1. ordered Hf0.6Ti0.4N (R-3m), -0.8% biaxial strain in the (0001) plane: MACE-MPA-0 (machine-learned potential) strain-induced change in total energy 2.030 meV/atom, average of the two in-plane principal stresses (tension taken as positive) -3.751 GPa
2. CsAuTe (Pmma), -3.6% biaxial strain in the (001) plane, other dimensions held: PET-OMat-S+D3(BJ) (machine-learned potential) strain-induced change in total energy 10.30 meV/atom, average of the two in-plane principal stresses (tension taken as positive) -1.303 GPa
3. BiSbTe3 (P2/m), +2% uniaxial strain along [010]: PBE+D3(BJ) (remark: doubtful) strain-induced change in total energy 2.033 meV/atom
4. tetragonal zirconium oxide, -1.2% biaxial strain in the (110) plane: rigid-ion Morse (force field) (remark: doubtful) strain-induced change in total energy 7.615 meV/atom, average of the two in-plane principal stresses (tension taken as positive) -9.430 GPa
5. ordered Sn0.5Ge0.5O (P4/nmm), -3% biaxial strain in the (001) plane: r²SCAN+rVV10 strain-induced change in total energy 22.07 meV/atom, average of the two in-plane principal stresses (tension taken as positive) -7.870 GPa
6. ordered Hf0.5Zr0.5O2 (Pc), -1.6% biaxial strain in the (001) plane: GGA-PBEsol strain-induced change in total energy 7.636 meV/atom, average of the two in-plane principal stresses (tension taken as positive) -6.514 GPa, orientationally averaged effective hole mass (harmonic average) 1.887 mₑ
7. beta-carborundum, -3% biaxial strain in the (001) plane, other dimensions held: non-SCC DFTB (tight binding) strain-induced change in total energy 34.18 meV/atom, average of the two in-plane principal stresses (tension taken as positive) -19.18 GPa
8. ordered Sn0.75Si0.25O2 (R-3), +1% biaxial strain in the (0001) plane: rigid-ion Morse (force field) strain-induced change in total energy 3.551 meV/atom, average of the two in-plane principal stresses (tension taken as positive) 5.422 GPa
9. cubic barium titanium oxide, +1.5% shear strain between [110] and [001]: GGA-PBE (remark: doubtful: it includes the strain energy of another functional's geometry) strain-induced change in total energy 1.158 meV/atom
10. Nb3TiO8 (Cmmm), -3% uniaxial strain along [010]: MACE-MPA-0 (machine-learned potential) strain-induced change in total energy 11.28 meV/atom, uniaxial normal stress (compression negative) -9.997 GPa
11. Cd5ZnP2BiAs (Amm2), -1.5% biaxial strain in the (001) plane: GGA-PBEsol strain-induced change in total energy 2.337 meV/atom, average of the two in-plane principal stresses (tension taken as positive) -0.978 GPa
12. K2SbNbO6 (Pm), +4.5% shear strain between [100] and [010]: r2SCAN meta-GGA strain-induced change in total energy 8.789 meV/atom, shear stress τ 4.802 GPa
13. RuPtPdNi (Pmmm), +1.5% shear strain between [001] and [010]: PET-OMAD-S (machine-learned potential) strain-induced change in total energy 1.265 meV/atom, shear stress τ 1.995 GPa
14. Zn6S5Te (Cm), +1% uniaxial strain along [100]: PET-OMAD-S (machine-learned potential) strain-induced change in total energy 0.513 meV/atom, uniaxial normal stress (compression negative) 0.831 GPa
15. MgZnTe2 (P-4m2), +3% biaxial strain in the (001) plane, other dimensions held: GGA-PBE strain-induced change in total energy 13.32 meV/atom, average of the two in-plane principal stresses (tension taken as positive) 2.193 GPa
16. In3GaTeSe3 (P3m1), +2.4% biaxial strain in the (0001) plane: PBE+D3(BJ) strain-induced change in total energy 6.444 meV/atom, average of the two in-plane principal stresses (tension taken as positive) 1.577 GPa
17. Al2SeS (P-6m2), -2.4% biaxial strain in the (0001) plane: PBE+D3(BJ) strain-induced change in total energy 10.91 meV/atom, average of the two in-plane principal stresses (tension taken as positive) -3.274 GPa
18. CuSbS2O8 (Pm), -0.8% biaxial strain in the (001) plane: GGA-PBEsol strain-induced change in total energy 0.758 meV/atom, average of the two in-plane principal stresses (tension taken as positive) -0.732 GPa
19. NbMn2Al (Fm-3m), +1% biaxial strain in the (001) plane: SevenNet-0 (machine-learned potential) strain-induced change in total energy 2.662 meV/atom, average of the two in-plane principal stresses (tension taken as positive) 2.861 GPa
20. Ga4Al3P7 (R3m), +2% biaxial strain in the (0001) plane, other dimensions held: PET-OMat-S (machine-learned potential) strain-induced change in total energy 9.862 meV/atom, average of the two in-plane principal stresses (tension taken as positive) 3.620 GPa
21. Cu2In2S3Se (C2), -1% biaxial strain in the (001) plane: SevenNet-l3i5 (machine-learned potential) strain-induced change in total energy 1.099 meV/atom, average of the two in-plane principal stresses (tension taken as positive) -0.780 GPa
22. LaPd5 (P6/mmm), -3% biaxial strain in the (0001) plane: PET-MAD-S 1.6 (machine-learned potential) strain-induced change in total energy 25.88 meV/atom, average of the two in-plane principal stresses (tension taken as positive) -7.912 GPa
23. HfZr3CN3 (Amm2), -3.6% uniaxial strain along [001]: PET-OMat-S (machine-learned potential) strain-induced change in total energy 25.35 meV/atom, uniaxial normal stress (compression negative) -19.83 GPa
24. MoWS2Te2 (P-6m2), +0.75% biaxial strain in the (0001) plane: PBE+D3(BJ) strain-induced change in total energy 1.515 meV/atom, average of the two in-plane principal stresses (tension taken as positive) 1.665 GPa
25. 2H-tungsten(IV) selenide (P63/mmc), +3% uniaxial strain along [11-20]: DFT-LDA strain-induced change in total energy 10.30 meV/atom, uniaxial normal stress (compression negative) 5.465 GPa
26. mohite (dicopper tin trisulfide), -1.2% uniaxial strain along [010]: GGA-PBEsol strain-induced change in total energy 0.768 meV/atom, uniaxial normal stress (compression negative) -0.966 GPa
27. ordered Mg0.5Zn0.5O (Pmn21), +2% biaxial strain in the (001) plane, other dimensions held: rigid-ion Morse (force field) strain-induced change in total energy 8.893 meV/atom, average of the two in-plane principal stresses (tension taken as positive) 5.740 GPa
28. wurtzite boron nitride, -2% biaxial strain in the (10-10) plane: non-SCC DFTB (tight binding) strain-induced change in total energy 12.40 meV/atom, average of the two in-plane principal stresses (tension taken as positive) -16.47 GPa
29. Al4As3Sb (R3m), +1% biaxial strain in the (0001) plane: GFN1-xTB (tight binding) strain-induced change in total energy 1.671 meV/atom, average of the two in-plane principal stresses (tension taken as positive) 1.167 GPa
30. In3PSb2 (Imm2), +1.5% uniaxial strain along [100], other dimensions held: revPBE strain-induced change in total energy 1.221 meV/atom, uniaxial normal stress (compression negative) 1.067 GPa
31. WC-type NbN (P-6m2), -1% uniaxial strain along [0001]: MACE-MPA-0 (machine-learned potential) strain-induced change in total energy 2.292 meV/atom, uniaxial normal stress (compression negative) -6.767 GPa
32. W5Mo2 (C2/m), -0.8% biaxial strain in the (010) plane: MACE-MPA-0 (machine-learned potential) strain-induced change in total energy 3.597 meV/atom, average of the two in-plane principal stresses (tension taken as positive) -4.609 GPa